DFT results

o-Hf0.5Zr0.5O2(100) on a-SiO2, Zr atom (bonded to 7 O at 1.99 to 2.62 Å; 3.3 Å from the defect's centre; 1.5 Å into the orthorhombic Hf0.5Zr0.5O2 from the interface) at an O vacancy with added N (charge +5; 1.0 Å into the amorphous SiO2 from the interface) in a stack by r²SCAN ΔSCF on HSE06 geometries (remark: atoms' shifts narrowly missed their lab check; one small model of the interface; the alloy is an ordered stand-in; includes a wider rearrangement of the stack; atoms move off their sites; the passivant doesn't stay bonded at the defect; a final state kept from drawing electrons into an empty level) → Zr 3d core-level shift from the average line within undefected orthorhombic-phase Hf0.5Zr0.5O2 1.42 eV